Simulation summary

Y on Hf's site near the interface of amorphous HfO2 on amorphous InGaZn4O7, 0.7 Å into the amorphous HfO2 from interface 1, at a site bonded to 5 O | r2SCAN meta-GGA (remark: one site in one model; a metastable level in HSE06; involves a charge at which the stack's own anions bond to each other; the same calculation in HSE06 missed its lab check) | transition level above valence band of amorphous InGaZn4O7 (+1/0) 0.61 eV